Crystal & Symmetry & System & experimental value & Functional & Remark & Result \\
\hline
IrO$_{2}$ & P4$_{2}$/mnm, no. 136 & +2.25% [110]/[001] shear strain & - & PBEsol & - & density of states within about 0.2 eV of the Fermi level 0.478 states/eV per atom; energy relative to the unstrained cell 1.858 meV/atom; shear stress 2.491 GPa \\
CmPt$_{2}$ & Fd$\bar{3}$m, no. 227 & - & - & LDA & - & density of states within about 0.2 eV of the Fermi level 0.537 states/eV per atom; spin polarisation near the Fermi level -16.93 %; largest spin moment on one atom 6.626 μB \\
Li8Cu & I4/mmm & -2% biaxial strain in the (100) plane & - & r²SCAN & - & density of states within about 0.2 eV of the Fermi level 0.406 states/eV per atom \\
Heusler MnPd$_{2}$In & - & biaxial ε$_{∥}$ = +3%, (001) plane & unstrained MnPd2In (cubic, Fm-3m): ordered moment 4.3 μB (for Mn, 4.2 K) & PBEsol & - & density of states within about 0.2 eV of the Fermi level 0.528 states/eV per atom; mean Fermi velocity 6.011 10⁵ m/s; spin polarisation near the Fermi level -28.48 %; largest spin moment on one atom 3.855 μB; magnetocrystalline anisotropy (positive for an easy axis) 0.064 meV/atom; magnetocrystalline anisotropy per volume (positive for an easy axis) 0.647 MJ/m³ \\
WCo$_{5}$ & Cmmm, no. 65 & - & - & v2-sregTM & - & density of states within about 0.2 eV of the Fermi level 1.025 states/eV per atom; spin polarisation near the Fermi level -39.70 %; largest spin moment on one atom 1.307 μB \\
SnTaMoS$_{6}$ & P3m1, no. 156 & - & - & r²SCAN+rVV10 & - & density of states within about 0.2 eV of the Fermi level 0.332 states/eV per atom \\
Ti$_{5}$In$_{2}$Sn & I4/mmm, no. 139 & - & - & optB88-vdW & - & density of states within about 0.2 eV of the Fermi level 1.076 states/eV per atom \\
Sn$_{3}$S$_{3}$Se$_{2}$Te & P3m1, no. 156 & biaxial ε$_{∥}$ = -0.8%, (0001) plane & - & r²SCAN+rVV10 & doubtful: the average over energy may be far from the value at the Fermi level itself, and can even change the other way & density of states within about 0.2 eV of the Fermi level 0.137 states/eV per atom \\
Pt$_{6}$GaGe & I$\bar{4}$2m, no. 121 & biaxial ε$_{∥}$ = -0.8%, (001) plane & - & HISS+SOC & - & density of states within about 0.2 eV of the Fermi level 0.438 states/eV per atom \\
Co$_{2}$Cu$_{4}$AgMg & Pmm2, no. 25 & - & - & PBEsol & - & density of states within about 0.2 eV of the Fermi level 0.882 states/eV per atom; spin polarisation near the Fermi level -61.76 %; largest spin moment on one atom 1.459 μB \\
FeCoPd$_{6}$ & P4/mmm, no. 123 & biaxial ε$_{∥}$ = -0.75%, (001) plane & - & MS-B86bl & - & density of states within about 0.2 eV of the Fermi level 0.776 states/eV per atom; spin polarisation near the Fermi level -33.45 %; largest spin moment on one atom 3.386 μB \\
Lu$_{5}$Se$_{4}$S & I4/mmm, no. 139 & biaxial ε$_{∥}$ = -1%, (001) plane & - & r²SCAN & - & density of states within about 0.2 eV of the Fermi level 0.329 states/eV per atom; mean in-plane stress, positive in tension -2.099 GPa \\
La$_{2}$Pd & R$\bar{3}$m, no. 166 & - & - & LDA & - & density of states within about 0.2 eV of the Fermi level 1.265 states/eV per atom; mean Fermi velocity 3.545 10⁵ m/s \\
TiMo$_{2}$TaSi$_{4}$ & Pmm2, no. 25 & +2.4% (100) biaxial strain, out-of-plane dimension fixed & - & LAK & doubtful & density of states within about 0.2 eV of the Fermi level 0.396 states/eV per atom \\
AuZnBi & Cmcm, no. 63 & - & - & rev-vdW-DF2 & - & density of states within about 0.2 eV of the Fermi level 0.356 states/eV per atom \\
Nb$_{4}$VRh$_{5}$ & P4/mmm, no. 123 & - & - & LDA & - & density of states within about 0.2 eV of the Fermi level 0.904 states/eV per atom \\
MnNi$_{5}$Ga$_{4}$ & P4/mmm, no. 123 & - & - & r²SCAN & - & density of states within about 0.2 eV of the Fermi level 0.471 states/eV per atom; spin polarisation near the Fermi level -15.01 %; largest spin moment on one atom 3.625 μB \\
HfPdP & P-62m & on the lattice of HfPdAs & - & r²SCAN & - & density of states within about 0.2 eV of the Fermi level 0.531 states/eV per atom \\
Ba$_{2}$LaIrO$_{6}$ & C2/m, no. 12 & +1% (001) biaxial strain, out-of-plane dimension fixed & - & PBEsol & - & density of states within about 0.2 eV of the Fermi level 0.356 states/eV per atom; spin polarisation near the Fermi level -91.26 %; largest spin moment on one atom 0.845 μB; energy relative to the unstrained cell 2.482 meV/atom; mean in-plane stress, positive in tension 2.723 GPa \\
CrO & P4$_{2}$/mmc, no. 131 & at the lattice parameters of CuO & - & r²SCAN & - & density of states within about 0.2 eV of the Fermi level 0.256 states/eV per atom; mean Fermi velocity 5.122 10⁵ m/s; spin polarisation near the Fermi level -12.22 %; largest spin moment on one atom 3.170 μB \\
C15 TaBe$_{2}$ & - & - & - & PBEsol & - & density of states within about 0.2 eV of the Fermi level 0.676 states/eV per atom \\
Zr$_{4}$NiCu & I422, no. 97 & - & - & PBEsol & - & density of states within about 0.2 eV of the Fermi level 1.037 states/eV per atom \\
MgTaCo$_{2}$ & Fm$\bar{3}$m, no. 225 & - & - & r²SCAN & - & density of states within about 0.2 eV of the Fermi level 0.347 states/eV per atom; mean Fermi velocity 4.441 10⁵ m/s; spin polarisation near the Fermi level 91.17 %; largest spin moment on one atom 0.850 μB \\
TiFe$_{3}$Tl$_{2}$ & P4/mmm, no. 123 & - & - & PBEsol+SOC & doubtful & density of states within about 0.2 eV of the Fermi level 0.858 states/eV per atom; largest spin moment on one atom 2.553 μB; largest orbital moment on one atom, in size 0.133 μB \\
BaSrTiRuO$_{6}$ & F$\bar{4}$3m, no. 216 & +3% uniaxial strain parallel to [111] & - & PBEsol & - & density of states within about 0.2 eV of the Fermi level 0.279 states/eV per atom; spin polarisation near the Fermi level -53.78 %; largest spin moment on one atom 1.139 μB; energy relative to the unstrained cell 8.184 meV/atom; uniaxial stress, positive in tension 7.167 GPa \\
PtCo$_{3}$Ni & R3m, no. 160 & - & - & LDA & - & density of states within about 0.2 eV of the Fermi level 1.196 states/eV per atom; spin polarisation near the Fermi level -69.72 %; largest spin moment on one atom 1.689 μB \\
WPd$_{7}$ & I4/mmm, no. 139 & - & - & LAK & - & density of states within about 0.2 eV of the Fermi level 0.729 states/eV per atom \\
MnSiN$_{2}$ & P6$_{3}$/mmc, no. 194 & at the lattice parameters of MnCN$_{2}$ & - & PBEsol & - & density of states within about 0.2 eV of the Fermi level 0.291 states/eV per atom; largest spin moment on one atom 2.733 μB \\
Ta2B & I4/mcm & +4.5% biaxial strain in the (001) plane & - & PBEsol & - & density of states within about 0.2 eV of the Fermi level 0.526 states/eV per atom; energy relative to the unstrained cell 78.50 meV/atom; mean in-plane stress, positive in tension 20.31 GPa \\
TiCu$_{2}$Al & P6$_{3}$/mmc, no. 194 & - & - & HSEsol & - & density of states within about 0.2 eV of the Fermi level 0.253 states/eV per atom \\
TaPt$_{4}$Ni$_{4}$ & I4/mmm, no. 139 & - & - & WC & - & density of states within about 0.2 eV of the Fermi level 1.166 states/eV per atom; spin polarisation near the Fermi level -22.55 %; largest spin moment on one atom 0.197 μB \\
Ag$_{2}$O & R$\bar{3}$m, no. 166 & - & - & vdW-DF2 & - & density of states within about 0.2 eV of the Fermi level 0.780 states/eV per atom \\